[r2SCAN+rVV10//rev-vdW-DF2] Ir(CO)3 adsorbed on Ir(111) precovered with 6.2 CH3C per nm², 1.61 nm² cell (remark: the same calculation in rev-vdW-DF2 missed its lab check on clean surfaces): formation energy relative to Ir(s), CH4(g), H2O(g) and H2(g) = 4.87 eV